Relaxed structures from a DFT study of interstitial Cu at the Ga core of the Lomer edge dislocation in GaAs (F-43m)

They can include metastable forms and reference structures, such as a clean host or a free molecule. Learned potentials proposed many of the starting structures, and made any amorphous part.

The defect in the dipole's cell (As280CuGa280, net moment 1 μB), relaxed in r2SCAN:
561
Lattice="19.9079 -20.1493 -2.0116 19.9108 20.1493 1.9971 0 0 16.0337" pbc="T T T"
Ga 19.913 -18.001 -0.006
As 21.991 -16.555 -0.006
As 18.055 -16.496 -0.006
Ga 24.423 -12.285 -0.005
Ga 20.437 -12.241 -0.006
Ga 16.54 -12.136 -0.008
Ga 12.627 -11.974 -0.007
As 26.507 -10.897 -0.004
As 22.452 -10.808 -0.006
As 10.613 -10.665 -0.007
As 14.633 -10.671 -0.009
As 18.527 -10.747 -0.008
Ga 8.631 -6.663 -0.004
Ga 12.597 -6.67 -0.011
Ga 16.506 -6.564 -0.011
Ga 20.39 -6.485 -0.011
Ga 24.398 -6.474 -0.007
Ga 28.484 -6.394 -0.005
Ga 32.571 -6.393 -0.006
As 10.617 -5.351 -0.008
As 6.733 -5.202 0.001
As 14.507 -5.224 -0.018
As 18.376 -5.052 -0.019
As 22.336 -5.034 -0.009
As 26.373 -4.983 -0.006
As 34.681 -4.981 -0.01
As 30.527 -4.872 -0.007
Ga 9.394 -1.196 -0.007
Ga 11.837 -1.218 -0.006
Ga 15.768 -0.866 -0.05
Ga 5.524 -0.819 -0.002
Ga 19.736 -0.752 -0.012
Ga 1.516 -0.743 0.001
Ga 23.756 -0.702 -0.007
Ga 37.304 -0.698 -0.013
Ga 27.818 -0.626 -0.009
Ga 33.236 -0.624 -0.01
As 19.528 -19.402 2
Ga 18.283 -15.086 1.999
Ga 22.233 -15.138 2
As 20.316 -13.659 2
As 24.318 -13.728 2.005
As 16.467 -13.511 1.998
Ga 18.532 -9.356 1.997
Ga 22.463 -9.367 1.999
Ga 26.505 -9.405 2.001
Ga 10.613 -9.326 1.998
Ga 14.626 -9.328 1.996
As 8.606 -8.006 1.998
As 12.623 -8.01 1.994
As 16.578 -7.928 1.995
As 20.478 -7.903 1.996
As 24.473 -7.934 1.999
As 28.511 -7.891 1.999
Ga 10.619 -4.025 1.998
Ga 14.405 -3.878 1.991
Ga 6.847 -3.836 2.006
Ga 18.21 -3.655 1.988
Ga 22.161 -3.605 1.996
Ga 26.244 -3.525 1.998
Ga 34.815 -3.522 1.994
Ga 30.529 -3.373 1.997
As 8.811 -2.488 1.989
As 12.457 -2.517 1.978
As 16.156 -2.257 1.961
As 5.104 -2.209 2.005
As 20.078 -2.156 1.995
As 24.081 -2.122 1.998
As 36.977 -2.119 1.992
As 28.232 -2.02 1.996
As 32.822 -2.019 1.995
Ga 13.529 1.753 1.959
Ga 8.014 1.95 2.015
Ga 3.979 2.101 2.007
Ga 17.278 2.09 1.988
Ga 21.235 2.144 1.996
Ga 25.135 2.211 1.996
Ga 35.916 2.212 1.992
Ga 28.794 2.679 1.995
Ga 32.256 2.679 1.991
As 6.119 3.495 2.009
As 15.138 3.528 1.998
As 19.157 3.597 1.998
As 23.086 3.656 1.996
As 26.776 3.938 1.994
As 34.274 3.938 1.991
As 30.525 4.279 1.992
Ga 8.593 7.708 2.013
Ga 12.626 7.701 2.013
Ga 16.71 7.869 2.002
Ga 20.701 7.913 1.997
Ga 24.598 8.016 1.995
Ga 28.51 8.176 1.993
As 10.613 9.225 2.01
As 14.624 9.248 2.006
As 18.685 9.343 2
As 22.612 9.407 1.997
As 26.504 9.481 1.993
Ga 24.646 13.603 1.998
Ga 16.75 13.679 2.002
Ga 20.764 13.678 1.999
As 18.812 15.121 2.001
As 22.778 15.116 1.998
As 10.35 3.048 2.1
Cu 11.403 1.129 3.047
Ga 9.383 -1.133 3.942
Ga 19.93 -18.002 4.003
As 22.023 -16.56 4.004
As 18.067 -16.497 4.003
Ga 24.421 -12.281 4.009
Ga 20.436 -12.24 4.005
Ga 16.54 -12.136 4.002
Ga 12.627 -11.975 4.002
As 26.5 -10.887 4.011
As 22.45 -10.806 4.006
As 10.613 -10.666 4.002
As 14.633 -10.671 4.001
As 18.526 -10.747 4.002
Ga 8.631 -6.666 4.002
Ga 12.599 -6.673 3.999
Ga 16.507 -6.563 4.002
Ga 20.389 -6.484 4.002
Ga 24.398 -6.474 4.004
Ga 28.484 -6.393 4.004
Ga 32.571 -6.393 4.002
As 10.618 -5.355 3.999
As 6.732 -5.205 4.002
As 14.508 -5.223 3.999
As 18.374 -5.049 4.002
As 22.336 -5.034 4.002
As 26.373 -4.983 4.004
As 34.681 -4.981 3.999
As 30.527 -4.872 4.002
Ga 11.895 -1.239 3.967
Ga 15.836 -0.929 3.994
Ga 5.497 -0.827 4.018
Ga 19.739 -0.754 4.002
Ga 1.508 -0.743 4.012
Ga 23.756 -0.703 4.003
Ga 37.301 -0.698 3.997
Ga 27.817 -0.627 4.001
Ga 33.235 -0.624 3.999
As 7.66 0.549 4.011
As 3.635 0.699 4.014
As 17.602 0.698 4.004
As 21.616 0.746 4.003
As 25.631 0.83 4.001
As 35.422 0.83 3.997
As 29.282 1.341 3.999
As 31.768 1.342 3.996
Ga 10.533 4.631 4.05
Ga 6.36 4.918 4.02
Ga 14.829 4.928 4.032
Ga 18.894 5.014 4.006
Ga 22.85 5.066 4.001
Ga 26.68 5.309 3.999
Ga 34.365 5.309 3.995
Ga 30.523 5.578 3.997
As 8.54 6.224 4.031
As 12.621 6.18 4.007
As 16.8 6.417 4.009
As 20.814 6.492 4.003
As 24.667 6.64 4
As 28.515 6.842 3.997
As 32.53 6.843 3.995
Ga 10.616 10.736 4.013
Ga 14.635 10.743 4.01
Ga 18.68 10.789 4.005
Ga 22.612 10.801 4.001
Ga 26.514 10.825 3.998
As 16.667 12.216 4.006
As 24.566 12.23 4
As 12.63 12.257 4.01
As 20.666 12.254 4.003
Ga 22.967 16.526 4.002
Ga 18.996 16.553 4.005
As 21.078 18.002 4.003
As 13.633 0.518 4.077
As 19.539 -19.401 6.008
Ga 18.289 -15.085 6.007
Ga 22.246 -15.138 6.009
As 20.324 -13.661 6.008
As 24.336 -13.737 6.01
As 16.471 -13.512 6.006
Ga 18.532 -9.356 6.007
Ga 22.462 -9.365 6.01
Ga 26.503 -9.401 6.014
Ga 10.613 -9.325 6.006
Ga 14.624 -9.328 6.005
As 8.607 -8.005 6.007
As 12.622 -8.009 6.005
As 16.577 -7.928 6.006
As 20.477 -7.902 6.009
As 24.472 -7.932 6.011
As 28.512 -7.891 6.009
Ga 10.604 -4.009 5.99
Ga 6.861 -3.819 5.987
Ga 14.38 -3.842 5.984
Ga 18.2 -3.649 6.012
Ga 22.156 -3.603 6.007
Ga 26.242 -3.525 6.008
Ga 34.814 -3.522 6.004
Ga 30.528 -3.373 6.006
As 12.422 -2.476 6.003
As 8.817 -2.449 5.962
As 5.101 -2.211 6.021
As 16.146 -2.241 6.034
As 20.071 -2.153 6.009
As 24.077 -2.122 6.009
As 36.977 -2.119 6.001
As 28.23 -2.02 6.006
As 32.822 -2.019 6.004
Ga 8.133 1.907 6.025
Ga 4.024 2.099 6.018
Ga 17.2 2.099 6.013
Ga 21.208 2.147 6.007
Ga 25.125 2.212 6.005
Ga 35.923 2.213 6.001
Ga 28.791 2.679 6.004
Ga 32.257 2.679 6
As 10.598 3.092 6.032
As 6.21 3.474 6.021
As 15.013 3.479 6.02
As 19.11 3.588 6.008
As 23.069 3.653 6.005
As 26.77 3.936 6.003
As 34.277 3.937 6
As 30.524 4.278 6.001
Ga 8.585 7.724 6.032
Ga 12.623 7.702 6.012
Ga 16.712 7.87 6.013
Ga 20.701 7.914 6.007
Ga 24.597 8.016 6.004
Ga 28.51 8.175 6.001
As 10.612 9.23 6.017
As 14.624 9.249 6.012
As 18.686 9.345 6.009
As 22.612 9.407 6.005
As 26.505 9.48 6.002
Ga 24.644 13.601 6.003
Ga 16.75 13.679 6.011
Ga 20.764 13.678 6.008
As 18.811 15.121 6.009
As 22.778 15.116 6.007
Ga 13.058 1.959 6.05
Ga 19.937 -18.001 8.012
As 22.031 -16.561 8.012
As 18.071 -16.498 8.011
Ga 24.43 -12.287 8.014
Ga 20.44 -12.241 8.012
Ga 16.541 -12.136 8.01
Ga 12.627 -11.974 8.01
As 26.511 -10.898 8.016
As 22.456 -10.811 8.012
As 10.613 -10.665 8.01
As 14.633 -10.672 8.01
As 18.528 -10.748 8.01
Ga 8.632 -6.656 8.006
Ga 12.592 -6.659 8.002
Ga 16.491 -6.55 8.002
Ga 20.384 -6.481 8.013
Ga 24.395 -6.473 8.014
Ga 28.484 -6.394 8.014
Ga 32.571 -6.395 8.012
As 10.613 -5.336 8
As 6.738 -5.19 7.995
As 14.493 -5.202 7.995
As 18.368 -5.047 8.016
As 22.333 -5.032 8.012
As 26.372 -4.983 8.013
As 34.681 -4.981 8.008
As 30.527 -4.873 8.011
Ga 9.387 -1.215 8.007
Ga 11.819 -1.2 8.022
Ga 5.528 -0.819 8.024
Ga 15.697 -0.81 8.015
Ga 1.52 -0.742 8.02
Ga 19.713 -0.744 8.01
Ga 23.746 -0.7 8.011
Ga 37.307 -0.698 8.005
Ga 27.813 -0.626 8.009
Ga 33.237 -0.624 8.008
As 7.726 0.534 8.028
As 13.491 0.54 8.02
As 3.657 0.698 8.023
As 17.572 0.699 8.013
As 21.6 0.748 8.011
As 25.624 0.831 8.009
As 35.426 0.831 8.006
As 29.28 1.341 8.008
As 31.768 1.342 8.005
Ga 10.614 4.629 8.043
Ga 6.391 4.914 8.026
Ga 14.836 4.925 8.026
Ga 18.891 5.014 8.013
Ga 22.848 5.066 8.01
Ga 26.68 5.308 8.008
Ga 34.368 5.308 8.004
Ga 30.524 5.577 8.005
As 8.576 6.204 8.027
As 12.649 6.205 8.023
As 16.803 6.416 8.016
As 20.813 6.49 8.01
As 24.667 6.639 8.008
As 28.516 6.841 8.006
As 32.532 6.841 8.004
Ga 10.618 10.737 8.022
Ga 14.635 10.743 8.017
Ga 18.681 10.79 8.013
Ga 22.612 10.802 8.009
Ga 26.515 10.826 8.006
As 16.667 12.216 8.014
As 24.567 12.23 8.005
As 12.631 12.258 8.019
As 20.666 12.255 8.012
Ga 22.965 16.524 8.014
Ga 18.995 16.552 8.014
As 21.077 18.001 8.014
As 19.54 -19.401 10.015
Ga 18.29 -15.086 10.015
Ga 22.248 -15.139 10.016
As 20.326 -13.662 10.015
As 24.339 -13.739 10.017
As 16.471 -13.512 10.014
Ga 18.526 -9.351 10.01
Ga 22.463 -9.367 10.015
Ga 26.509 -9.41 10.021
Ga 10.612 -9.319 10.012
Ga 14.621 -9.322 10.01
As 8.607 -7.997 10.012
As 12.619 -8 10.007
As 16.571 -7.921 10.007
As 20.477 -7.904 10.013
As 24.475 -7.937 10.017
As 28.513 -7.894 10.019
Ga 10.614 -4.014 10.011
Ga 6.841 -3.85 10.014
Ga 14.386 -3.852 10.007
Ga 18.177 -3.624 10.011
Ga 22.149 -3.599 10.014
Ga 26.239 -3.523 10.016
Ga 34.815 -3.522 10.012
Ga 30.528 -3.373 10.014
As 8.789 -2.499 10.008
As 12.44 -2.498 10.008
As 5.108 -2.212 10.024
As 16.12 -2.214 10.008
As 20.064 -2.149 10.014
As 24.073 -2.12 10.015
As 36.979 -2.118 10.009
As 28.229 -2.02 10.013
As 32.823 -2.019 10.012
Ga 8.166 1.916 10.031
Ga 13.051 1.925 10.024
Ga 4.038 2.101 10.026
Ga 17.191 2.107 10.016
Ga 21.203 2.149 10.015
Ga 25.123 2.213 10.013
Ga 35.926 2.213 10.009
Ga 28.791 2.679 10.012
Ga 32.258 2.679 10.008
As 10.613 3.098 10.039
As 6.227 3.47 10.027
As 15 3.471 10.02
As 19.108 3.589 10.016
As 23.068 3.653 10.013
As 26.77 3.936 10.012
As 34.279 3.936 10.008
As 30.524 4.277 10.01
Ga 8.601 7.708 10.033
Ga 12.632 7.713 10.028
Ga 16.714 7.868 10.02
Ga 20.702 7.914 10.014
Ga 24.598 8.016 10.012
Ga 28.51 8.176 10.009
As 10.616 9.23 10.027
As 14.63 9.253 10.024
As 18.687 9.344 10.017
As 22.613 9.407 10.013
As 26.505 9.481 10.01
Ga 24.652 13.609 10.002
Ga 16.749 13.677 10.02
Ga 20.764 13.677 10.017
As 18.811 15.12 10.018
As 22.778 15.115 10.017
Ga 19.934 -18.001 12.02
As 22.027 -16.562 12.019
As 18.069 -16.498 12.019
Ga 24.425 -12.284 12.018
Ga 20.436 -12.239 12.017
Ga 16.539 -12.134 12.016
Ga 12.626 -11.972 12.017
As 26.513 -10.903 12.026
As 22.453 -10.809 12.018
As 10.613 -10.662 12.016
As 14.632 -10.668 12.014
As 18.526 -10.745 12.014
Ga 8.632 -6.66 12.02
Ga 12.595 -6.663 12.014
Ga 16.499 -6.557 12.014
Ga 20.385 -6.481 12.013
Ga 24.396 -6.474 12.019
Ga 28.483 -6.394 12.021
Ga 32.571 -6.394 12.02
As 10.614 -5.345 12.017
As 6.729 -5.206 12.023
As 14.503 -5.215 12.011
As 18.37 -5.046 12.007
As 22.334 -5.033 12.017
As 26.372 -4.983 12.02
As 34.681 -4.981 12.016
As 30.527 -4.873 12.019
Ga 9.395 -1.224 12.014
Ga 11.83 -1.224 12.016
Ga 5.534 -0.821 12.027
Ga 15.697 -0.819 12.008
Ga 1.523 -0.741 12.028
Ga 19.713 -0.743 12.017
Ga 23.746 -0.7 12.019
Ga 37.308 -0.698 12.013
Ga 27.814 -0.625 12.017
Ga 33.237 -0.624 12.016
As 7.734 0.528 12.027
As 13.494 0.528 12.013
As 3.661 0.697 12.028
As 17.571 0.696 12.014
As 21.601 0.747 12.018
As 25.625 0.83 12.017
As 35.427 0.831 12.013
As 29.281 1.341 12.016
As 31.768 1.342 12.013
Ga 10.619 4.625 12.044
Ga 6.394 4.909 12.031
Ga 14.839 4.918 12.02
Ga 18.894 5.015 12.019
Ga 22.85 5.066 12.017
Ga 26.681 5.309 12.016
Ga 34.368 5.308 12.012
Ga 30.524 5.577 12.014
As 8.581 6.198 12.038
As 12.652 6.201 12.032
As 16.803 6.414 12.023
As 20.815 6.492 12.018
As 24.668 6.64 12.016
As 28.516 6.842 12.014
As 32.532 6.842 12.012
Ga 10.618 10.733 12.033
Ga 14.635 10.74 12.031
Ga 18.683 10.79 12.021
Ga 22.617 10.806 12.014
Ga 26.517 10.83 12.012
As 16.668 12.215 12.025
As 24.571 12.238 12.009
As 12.631 12.256 12.029
As 20.668 12.255 12.02
Ga 22.967 16.527 12.021
Ga 18.996 16.553 12.022
As 21.079 18.003 12.021
As 19.533 -19.403 14.023
Ga 18.285 -15.085 14.023
Ga 22.237 -15.138 14.022
As 20.319 -13.659 14.021
As 24.326 -13.732 14.021
As 16.468 -13.51 14.021
Ga 18.531 -9.356 14.02
Ga 22.463 -9.367 14.022
Ga 26.505 -9.407 14.025
Ga 10.612 -9.323 14.022
Ga 14.624 -9.327 14.02
As 8.606 -8.002 14.024
As 12.621 -8.007 14.017
As 16.577 -7.928 14.017
As 20.478 -7.903 14.018
As 24.474 -7.935 14.023
As 28.512 -7.893 14.025
Ga 10.615 -4.014 14.023
Ga 14.39 -3.856 14.016
Ga 6.845 -3.843 14.029
Ga 18.196 -3.642 14.009
Ga 22.156 -3.602 14.02
Ga 26.242 -3.524 14.023
Ga 34.815 -3.522 14.019
Ga 30.528 -3.373 14.022
As 8.796 -2.489 14.027
As 12.443 -2.5 14.022
As 5.106 -2.211 14.03
As 16.146 -2.241 13.988
As 20.073 -2.154 14.017
As 24.078 -2.122 14.022
As 36.978 -2.119 14.017
As 28.231 -2.02 14.021
As 32.823 -2.019 14.02
Ga 8.146 1.897 14.037
Ga 13.079 1.923 14.004
Ga 4.031 2.098 14.033
Ga 17.207 2.099 14.017
Ga 21.211 2.147 14.022
Ga 25.127 2.212 14.021
Ga 35.925 2.213 14.017
Ga 28.792 2.679 14.02
Ga 32.258 2.679 14.016
As 10.618 3.064 14.036
As 6.221 3.467 14.033
As 15.017 3.469 14.02
As 19.116 3.589 14.022
As 23.072 3.653 14.021
As 26.772 3.937 14.02
As 34.278 3.937 14.016
As 30.525 4.278 14.018
Ga 8.602 7.696 14.046
Ga 12.625 7.694 14.043
Ga 16.716 7.871 14.024
Ga 20.705 7.917 14.02
Ga 24.6 8.019 14.019
Ga 28.51 8.178 14.016
As 10.615 9.222 14.04
As 14.625 9.245 14.037
As 18.689 9.346 14.024
As 22.616 9.412 14.019
As 26.506 9.484 14.017
Ga 24.644 13.599 14.02
Ga 16.75 13.679 14.028
Ga 20.764 13.678 14.025
As 18.811 15.121 14.026
As 22.778 15.115 14.024
As 7.706 0.534 16.048
As 13.584 0.463 15.954
As 3.647 0.695 16.035
As 17.604 0.688 16.016
As 21.617 0.745 16.025
As 25.632 0.83 16.025
As 35.424 0.83 16.021
As 29.282 1.341 16.024
As 31.769 1.342 16.021
Ga 10.597 4.562 16.044
Ga 6.371 4.912 16.034
Ga 14.847 4.928 16.003
Ga 18.9 5.014 16.023
Ga 22.853 5.067 16.024
Ga 26.682 5.31 16.023
Ga 34.366 5.309 16.02
Ga 30.524 5.579 16.021
As 16.81 6.42 16.027
As 20.819 6.494 16.024
As 24.67 6.641 16.023
As 28.517 6.844 16.021
As 32.531 6.844 16.019
Ga 10.617 10.735 16.039
Ga 14.635 10.742 16.036
Ga 18.681 10.789 16.03
Ga 22.613 10.802 16.027
Ga 26.515 10.827 16.023
As 16.668 12.216 16.033
As 24.567 12.232 16.026
As 12.63 12.256 16.036
As 20.666 12.254 16.029
Ga 22.967 16.527 16.027
Ga 18.996 16.553 16.03
As 21.078 18.002 16.028
As 8.576 6.178 16.056
As 12.638 6.17 16.056
